First-principles data

Formula & Symmetry & Method & Remark & E_form [eV/atom] \\
\hline
SrPd2As2 & I4/mmm, No. 139 & revPBE & - & -0.8 \\
ZnGa2S2Se2 & Cmm2, No. 35 & DFT-LDA & - & -0.7 \\
SbAlP2 & R3m, No. 160 & DFT-LDA & doubtful: it includes the strain energy of another functional's geometry & 0.0 \\
Fe2CoPt & Pmmm & SevenNet-0 (machine-learned potential) & - & -0.1 \\
In2SeS & P-6m2, No. 187 & PBE+D3(BJ) & - & -0.5 \\
PbBi & R-3m, No. 166 & LAK & - & 0.2 \\
GaBP2 & R3m, No. 160 & PET-MAD-S 1.6 (machine-learned potential) & - & -0.2 \\
TaOTe & Pmn21 & DFT (r2SCAN) & doubtful: it includes the strain energy of another functional's geometry & -1.3 \\